Calculated properties

mBEEF gives the (11-20) surface plane of KTlO2 (R-3m) (5.2 Å thick) an E_vac − E_VBM of 4.88 eV. DFT-r2SCAN predicts that the Zr_i× defect in ScZrPd4Ga2 (P-6m2) (32-atom cell, μi = μi(pure element)) has a formation energy of 0.53 eV. DFT-r2SCAN predicts that the V_Ge× defect (site 2 of 4) in CaGe2 (P-3m1) (36-atom supercell) has a N(E) within ~0.4 eV of EF of 0.184 states/eV per atom. AM05 predicts that the Cd_Zn defect in CoPdZnO4 (Imma) (1/4 substitution) has a N(E) within ~0.4 eV of EF of 0.447 states/eV per atom, a net spin magnetic moment per cell of 0.000 μB and a largest atomic spin magnetic moment of 0.000 μB.